Calculated properties

Q: What does r2SCAN give for ScCo$_5$ (P6/mmm)?
A: The mean density of states in a window of roughly ±0.2 eV centred on E$_F$ is 1.064 states/eV per atom, the spin polarization around the Fermi energy is -73.08 % and the maximum local spin moment is 1.748 μB.

Task: estimate the r2SCAN+D4 result for ordered Zn$_4$Al$_{0.5}$Ga$_{0.5}$ (C2/m).
Answer: mean density of states in a window of roughly ±0.2 eV centred on E$_F$ 0.273 states/eV per atom

Task: estimate the optB88-vdW result for Mn$_2$SbBi (R$\bar{3}$m).
Answer: mean density of states in a window of roughly ±0.2 eV centred on E$_F$ 0.509 states/eV per atom, mean Fermi speed 5.904 10⁵ m/s, spin polarization around the Fermi energy 5.34 % and maximum local spin moment 3.793 μB

Q: What does LDA give for LaCo (P6$_3$/mmc) ((0001) biaxial strain, ε = +1%)?
A: The mean density of states in a window of roughly ±0.2 eV centred on E$_F$ is 0.732 states/eV per atom, the mean Fermi speed is 3.446 10⁵ m/s, the spin polarization around the Fermi energy is 3.19 %, the maximum local spin moment is 0.617 μB, the strain-induced change in total energy is -12.72 meV/atom and the direction-averaged in-plane stress σ$_{ip}$ (positive for tension) is 1.272 GPa.

Task: estimate the PBEsol result for Sr$_2$Cu$_3$O$_5$ (Immm) ([010], [001] shear strain component = +1.5%).
Answer: mean density of states in a window of roughly ±0.2 eV centred on E$_F$ 0.498 states/eV per atom, strain-induced change in total energy 0.605 meV/atom and shear stress τ 1.044 GPa

Q: What does WC give for TiLi (P4/nmm)?
A: The mean density of states in a window of roughly ±0.2 eV centred on E$_F$ is 0.887 states/eV per atom and the mean Fermi speed is 2.582 10⁵ m/s.

Q: What does r2SCAN give for YScSe (P4/nmm) ((001)-plane biaxial strain: +1.6%, cell clamped out of plane)?
A: The mean density of states in a window of roughly ±0.2 eV centred on E$_F$ is 0.796 states/eV per atom, the strain-induced change in total energy is 6.275 meV/atom and the direction-averaged in-plane stress σ$_{ip}$ (positive for tension) is 2.844 GPa.

Q: What does MGGAC give for Sr$_2$Ni$_6$Sn (C2/m) (-1% uniaxial deformation along [100])?
A: The mean density of states in a window of roughly ±0.2 eV centred on E$_F$ is 0.784 states/eV per atom.

Q: What does optB88-vdW give for NiAg5In4 (C2/m) (-1.2% biaxial strain in the (001) plane)?
A: The mean density of states in a window of roughly ±0.2 eV centred on E$_F$ is 0.426 states/eV per atom.

Q: What does HSE03 give for B2 NiTi (16 GPa)?
A: The mean density of states in a window of roughly ±0.2 eV centred on E$_F$ is 0.826 states/eV per atom and the mean Fermi speed is 5.123 10⁵ m/s.

Q: What does PBEsol+D3(BJ) give for CaAuAs (P$\bar{6}$m2)?
A: The mean density of states in a window of roughly ±0.2 eV centred on E$_F$ is 0.313 states/eV per atom and the mean Fermi speed is 4.792 10⁵ m/s.

Q: What does r2SCAN give for Ti$_4$Al$_3$ (P6/mmm) (+2% uniaxial deformation along [11$\bar{2}$0])?
A: The mean density of states in a window of roughly ±0.2 eV centred on E$_F$ is 0.546 states/eV per atom, the strain-induced change in total energy is 4.953 meV/atom and the σ$_{uniaxial}$ (tensile > 0) is 4.770 GPa.

Q: What does mBEEF give for ZrW$_2$NbC$_4$ (C2/m) ((001) biaxial strain, ε = +2.4%)?
A: The mean density of states in a window of roughly ±0.2 eV centred on E$_F$ is 0.284 states/eV per atom.

Q: What does PBEsol give for Fe$_2$PtAl$_3$ (P4/mmm) (-2% uniaxial deformation along [100])?
A: The mean density of states in a window of roughly ±0.2 eV centred on E$_F$ is 0.692 states/eV per atom, the spin polarization around the Fermi energy is -40.46 %, the maximum local spin moment is 0.277 μB, the strain-induced change in total energy is 1.618 meV/atom and the σ$_{uniaxial}$ (tensile > 0) is -2.528 GPa.

Q: What does HSE03 give for FeRu$_3$ (Pmm2)?
A: The mean density of states in a window of roughly ±0.2 eV centred on E$_F$ is 0.666 states/eV per atom and the mean Fermi speed is 6.243 10⁵ m/s.

Q: What does mBEEF give for VMnCoCu (Pmmm) (remark: doubtful)?
A: The mean density of states in a window of roughly ±0.2 eV centred on E$_F$ is 0.408 states/eV per atom, the mean Fermi speed is 3.802 10⁵ m/s, the spin polarization around the Fermi energy is -81.52 % and the maximum local spin moment is 2.891 μB.